Formula  Symmetry  System  Theory  Remark  Result  experiment
Ba2CuO2I  P21/m  (001) facet  r²SCAN  -  surface energy 0.32 J/m2  -
Pb2Bi2Se5  P-3m1  (0001) facet  r2SCAN+rVV10  -  surface energy 0.15 J/m2  -
Ba2MnTeO6  Fm-3m  -  r2SCAN+U  -  net moment 0.00 μB/atom  -
Ag2InGaTe4  I-4  -  r2SCAN+rVV10  -  lattice thermal conductivity in its best direction at 300 K by the Boltzmann equation in r2SCAN 1.50 W/(m K)  -
sodium orthostannate (Na4SnO4)  P-1  -  r2SCANh  -  theoretical band gap 3.59 eV  -
iron aluminate (FeAl2O4)  Fd-3m  compare: mixture  BEEF-vdW  -  formation energy in BEEF-vdW -2.436 eV per atom; spread of the formation energy over BEEF-vdW's ensemble 0.345 eV per atom; spread of the energy above the mixture of its competing phases 21 meV per atom; share of the ensemble in which it lies below the mixture of its competing phases 1 %  formation enthalpy = -1947.7 kJ/mol (hercynite, 298 K)
Rb6Si10O23  Amm2  (131) surface  r²SCAN  perhaps lowered by a distortion  surface energy 1.06 J/m2  -
KNaMnO2  Cccm  -  Boltzmann equation in r2SCAN+U  without scattering by spins  ratio of the best direction's lattice thermal conductivity to the worst's at 300 K by the Boltzmann equation in r2SCAN+U 1.44; lattice thermal conductivity in its worst direction at 300 K by the Boltzmann equation in r2SCAN+U 1.43 W/(m K); mean lattice thermal conductivity in r2SCAN+U at 300 K 1.65 W/(m K)  -
Hf5Te4  I4/m  -  r2SCAN+rVV10  -  shear modulus 40 GPa; Young's modulus 104 GPa  -
Sc3ReO  R-3c  -  r2SCAN, for the best-conducting or the mean polarisation  above a zero of ε1 at 0.75 eV that is too damped to count  energy of the lowest plasmon for the best-conducting or the mean polarisation 8.60 eV  -
Cu3MgFe2O8  C2/m  -  r2SCANh  -  theoretical least direct gap 0.84 eV; density 5.36 g/cm³; energy above competing phases 39 meV/atom  -
AuCu3-type ScIn3  -  (221) facet  r²SCAN  -  work function 4.00 eV  -
HfMoO4  P2/c  -  r2SCAN0  -  volume 11.7 Å³/atom  -
Mn3FeAl4  P4/mmm  -  r²SCAN  -  largest atomic moment 3.15 μB; magnetisation 0.06 T; size of the spin polarisation at Fermi level 18 %; lead of parallel spins over the best other order -40 meV per magnetic atom  -
InAlO2  Ima2  -  r2SCAN+rVV10  -  net moment 0.00 μB/atom  -
Pd4Pt4Sn  I4/mmm  -  r2SCAN+rVV10  -  density 16.00 g/cm³; energy above competing phases -3 meV/atom; cohesive energy 5.34 eV/atom; states at Fermi level 1.00 per eV per atom  -
CsAsTeO6  P312  -  r²SCAN  -  electronic permittivity by r2SCAN 2.95  -
tantalum borate (TaBO4)  I41/amd  -  MPB, on r2SCAN+rVV10 with the gap of HSE06  -  least pitch of two waveguides at 450 nm 699 nm  -
Ir2SnSb  Pmc21  -  r2SCAN+rVV10, with independent particles  -  film's extinction coefficient k at 193 nm 2.59; film's refractive index n at 193 nm 1.97; thickness for an optical density of 3 at 193 nm 40 nm  -
Mg2SnSiAs4  I-4  -  r2SCAN+rVV10  -  net moment 0.00 μB/atom  -
HfTa3C4  Cmmm  -  r²SCAN  -  width of the hyperbolic range of photon energy 0.00 eV; chroma C* 25; lightness L* 72; redness a* 10; yellowness b* 23.2; least plasma energy over polarisations 6.56 eV  -
IrCu2Al7  P4/mnc  (113) surface  r²SCAN  -  work function 4.34 eV  -
Cu2Ga2Te3Se  C2  (101) facet  r²SCAN  -  surface energy 0.40 J/m2  -
SbO2F  Cc  -  r²SCAN  -  bulk modulus 74 GPa  -